Computed values

With HSE, we obtain for K2YBiSe4 (P2/m, #10) (remark: doubtful) a hole conductivity effective mass (directional harmonic mean) of 0.930 mₑ.
With WC, we obtain for Cd4SSe2Te (P-4m2, #115) a hole conductivity effective mass (directional harmonic mean) of 0.161 mₑ.
Calculations on LaPbSbO6 (P312, #149) with r²SCAN (remark: doubtful) yield a hole conductivity effective mass (directional harmonic mean) of 3.444 mₑ.
Calculations on BeZn2STe2 (P6_3mc, #186) with GGA-PBEsol yield a hole conductivity effective mass (directional harmonic mean) of 0.275 mₑ, a G_VRH of 29.77 GPa, a Hill Young's modulus EH of 76.62 GPa, a c11 of 100.0 GPa and a c12 of 39.09 GPa.
Calculations on CdZnSi2As4 (I-4, #82) with GGA-PBEsol yield a hole conductivity effective mass (directional harmonic mean) of 0.154 mₑ, a G_VRH of 37.70 GPa, a Hill Young's modulus EH of 96.05 GPa, a c11 of 107.2 GPa and a c12 of 51.59 GPa.
Calculations on BeZnS2 (P-4m2) with WC yield a hole conductivity effective mass (directional harmonic mean) of 0.432 mₑ.
With GGA-PBEsol, we obtain for Sr2In2O2Te3 (C2/m) a hole conductivity effective mass (directional harmonic mean) of 0.299 mₑ, a G_VRH of 21.16 GPa, a Hill Young's modulus EH of 53.90 GPa, a ν_VRH of 0.274 and an isotropic aggregate VP of 3.369 km/s.
Calculations on Cd4ZnHgSe6 (P1, #1) with r²SCAN yield a hole conductivity effective mass (directional harmonic mean) of 0.200 mₑ, a highest zone-center phonon frequency of the computed cell of 197.5 1/cm and a formation energy referenced to the Cc phases of Cd2HgSe3 and Cd2ZnSe3 of 3.187 meV atom⁻¹.
Calculations on K2CdThS4 (P2/m, #10) with r2SCAN+D4 yield a hole conductivity effective mass (directional harmonic mean) of 0.839 mₑ.
Calculations on Cd3Mg2STe4 (R3m, #160) with GGA-PBEsol yield a hole conductivity effective mass (directional harmonic mean) of 0.233 mₑ, a G_VRH of 13.32 GPa, a Hill Young's modulus EH of 36.08 GPa, a c11 of 62.51 GPa and a c12 of 31.75 GPa.
With HSE, we obtain for LiZrRhGe (F-43m) (remark: doubtful) a hole conductivity effective mass (directional harmonic mean) of 0.829 mₑ.
Calculations on PbLa2SnO6 (R3, #146) with GGA-PBEsol yield a hole conductivity effective mass (directional harmonic mean) of 2.112 mₑ, a G_VRH of 34.47 GPa, a Hill Young's modulus EH of 92.38 GPa, a c11 of 197.5 GPa and a c12 of 120.5 GPa.
Calculations on Na2CdBr4 (Cmmm) with TASK (remark: doubtful) yield a hole conductivity effective mass (directional harmonic mean) of 2.899 mₑ.
Calculations on InGaAl2P3Sb (Cm, #8) with TASK yield a hole conductivity effective mass (directional harmonic mean) of 0.264 mₑ.
Calculations on Li2GaScO4 (P2/m, #10) with GGA-PBEsol (remark: doubtful) yield a hole conductivity effective mass (directional harmonic mean) of 1.444 mₑ.
With LMBJ, we obtain for YBO2Se (Cmc2_1, #36) (remark: doubtful) a hole conductivity effective mass (directional harmonic mean) of 0.982 mₑ.
With GGA-PBEsol, we obtain for TlAsSe2 (R3m, #160) (remark: doubtful: the gap is so narrow that the bands may be inverted) a hole conductivity effective mass (directional harmonic mean) of 0.306 mₑ.
With TPSS, we obtain for RbKCl2 (Fm-3m, #225) a hole conductivity effective mass (directional harmonic mean) of 1.540 mₑ.
Calculations on RbAgTe (P6_3/mmc, #194) with GGA-PBEsol yield a hole conductivity effective mass (directional harmonic mean) of 0.111 mₑ, a G_VRH of 15.52 GPa, a Hill Young's modulus EH of 39.08 GPa, a c11 of 73.99 GPa and a c12 of 34.02 GPa.
Calculations on AsP5 (Cm, #8) with r2SCAN+D3(BJ)-ATM yield a hole conductivity effective mass (directional harmonic mean) of 0.448 mₑ.
Calculations on Sc2Si4O11 (P-1, #2) with r2SCAN+D3(BJ) (remark: doubtful) yield a hole conductivity effective mass (directional harmonic mean) of 5.820 mₑ.
Calculations on InFeB2O6 (R-3, #148) with r²SCAN (remark: not the ground state) yield a hole conductivity effective mass (directional harmonic mean) of 1.748 mₑ and a largest on-site spin moment of 4.134 Bohr magnetons.
Calculations on NaLiSe (F-43m) with LDA yield a hole conductivity effective mass (directional harmonic mean) of 0.662 mₑ.
With mBJ, we obtain for K2NbAsO6 (Fm-3m, #225) (remark: doubtful) a hole conductivity effective mass (directional harmonic mean) of 1.642 mₑ.
Calculations on K2PbSnP2 (P3m1, #156) with LDA yield a hole conductivity effective mass (directional harmonic mean) of 0.355 mₑ, a G_VRH of 20.76 GPa, a Hill Young's modulus EH of 51.33 GPa, a c11 of 69.50 GPa and a c12 of 20.86 GPa.
Calculations on Ba4As2HBr (R-3m, #166) with MGGAC (remark: doubtful) yield a hole conductivity effective mass (directional harmonic mean) of 2.034 mₑ.
Calculations on Ba4SeTe3 (Cmmm) with mBEEF yield a hole conductivity effective mass (directional harmonic mean) of 0.523 mₑ.
Calculations on Sr2PbO4 (Cmce, #64) with LDA (remark: doubtful) yield a hole conductivity effective mass (directional harmonic mean) of 0.738 mₑ.
With GGA-PBEsol, we obtain for CsKLi2Te2 (P4mm, #99) a hole conductivity effective mass (directional harmonic mean) of 0.716 mₑ, a G_VRH of 9.35 GPa, a Hill Young's modulus EH of 23.61 GPa, a c11 of 36.85 GPa and a c12 of 7.52 GPa.
Calculations on BeCdSn2As4 (I-4, #82) with r²SCAN yield a hole conductivity effective mass (directional harmonic mean) of 0.096 mₑ.
With r²SCAN, we obtain for RbAgAu2Se2 (C2/m, #12) a hole conductivity effective mass (directional harmonic mean) of 0.470 mₑ.
Calculations on Cs3TaSeTe3 (R3m, #160) with GGA-PBEsol yield a hole conductivity effective mass (directional harmonic mean) of 1.117 mₑ, a c11 of 14.11 GPa, a c12 of 8.94 GPa, a c13 of 8.62 GPa and a c33 of 21.55 GPa.